Simulation summary

Formula; Symmetry; Theory; Enthalpy of formation [eV/atom]; lab value
LaCo3Ga2; P6/mmm, No. 191; r2SCAN meta-GGA; -0.23; -
CuAuO(SeO3); P21/c, No. 14; r²SCAN+rVV10; -0.59; -
BaBiCuF7; P21/c, No. 14; r2SCAN meta-GGA; -2.83; -
CaNi2; P6/mmm; r2SCAN meta-GGA; -0.01; -
Pd8Si; C2/m, No. 12; r2SCAN meta-GGA; -0.27; -
InRuO4; R-3m, No. 166; r2SCAN meta-GGA; -1.17; -
NbNF2; Pbca; r²SCAN+rVV10; -2.47; -
GaSi3; P-3m1, No. 164; r2SCAN meta-GGA; 0.05; -
baria (BaO); F-43m, No. 216; r2SCAN meta-GGA; -2.66; BaO (rock-salt, Fm-3m): formation enthalpy -133.4 kcal/mol (298 K)
Ta2ReOs; Fm-3m, No. 225; r2SCAN meta-GGA; -0.43; -
Y2PtSe4; P21/m; r²SCAN+rVV10; -1.66; -
Ni2In-type strontium difluoride; P63/mmc, No. 194; r2SCAN meta-GGA; -4.10; SrF2 (Fm-3m): formation enthalpy -1223 kJ/mol (298 K)
RuCu3Si3; P-1, No. 2; r2SCAN meta-GGA; -0.21; -
Sc2IrO5; P1, No. 1; r2SCAN meta-GGA; -2.68; -
Tb2CdGe2; P4/mbm, No. 127; r2SCAN meta-GGA; -0.84; -
CuMnInO3; R3m, No. 160; r²SCAN+U; -1.61; -